DFT results

According to rVV10, tantalum sulfide (TaS2) (R-3m) has a density of states within about 0.4 eV of the Fermi level of 0.491 states/eV per atom.
According to DFT-HSE06, a neutral native K interstitial in cesium potassium oxide (CsKO) (C2/m) (cell size N_atoms = 36) has a calculated gap between filled and empty levels of 0.179 eV and a largest spin moment on one atom of 0.020 μB.
According to MS-B86bl, a film with its surfaces parallel to the (11-20) planes of strontium bismuth oxide (SrBiO3) (slab thickness of about 12 Å, surface indexed in the ordered cell) has an ionization potential of 4.8 eV.
According to BLYP, Ir substituting for Ge in Ge (P-3m1) (1 in 36) (remark: doubtful: it includes the strain energy of another functional's geometry) has a substitution energy of 0.4 eV.
According to DFT-PBEsol, a neutral C interstitial in Ag9In2Bi (P4/mmm) (24-atom cell, from the pure elements) has a formation energy of 3.9 eV.
At the r2SCAN-L level, SnPbCd8Se2Te8 (Cmmm) (remark: doubtful: it includes the strain energy of another functional's geometry) shows a formation energy of -0.4 eV per atom.
At the DFT-r2SCAN level, a neutral N interstitial in indium telluride (In7Te) (Fm-3m) (cell size N_atoms = 32) shows a largest shift of a host atom of 0.620 Å.
At the DFT-HSE06 level, a (100)-oriented ordered CdS0.2Se0.8 surface (I-4) (14.3 Å slab) shows a calculated smallest direct gap of 1.436 eV.
At the DFT-PBEsol level, a film with its surfaces parallel to the (100) planes of copper nickel oxide (CuNiO2) (approximately 7 Å thick, indexed in the ordered unit cell, with Li on the outermost Cu sites) shows a net magnetic moment of 0.1 μB per atom.
According to DFT-r2SCAN, substitutional Bi on the P site in Nb5B2P (Fmmm) (1/4 substitution) has a substitution energy of 4.4 eV.
As measured, CoPt3 (Pm-3m) has an ordered moment of 1.64 μB (Cu3Au type, for Co, atomically ordered). At the TM level, CoPt3 (Pm-3m) shows a density of states within about 0.4 eV of the Fermi level of 0.919 states/eV per atom, a spin polarisation near the Fermi level of -19.35 % and a largest spin moment on one atom of 2.112 μB.
At the DFT-r2SCAN level, the (11-20) surface of Fe2Co2Ni (R3m) (7.4 Å film) shows a net magnetic moment of 2.1 μB per atom.